Simulation summary

Task: estimate the BEEF-vdW result for a neutral P vacancy (site 1 of 3) in Al7P3As4 (R3m) (56-atom cell) (remark: doubtful: the moment doesn't fit the electron count, so bands are partly filled on this k-mesh).
Answer: net spin magnetization integrated over the cell 0.778 μ_B and maximum spin magnetic moment on a single atom 0.048 μ_B

Q: What does vdW-DF3-opt2 give for the (10-10) surface plane of MgYZn (P-62m, hexagonal) (19.3 Å film)?
A: The electron work function is 3.36 eV.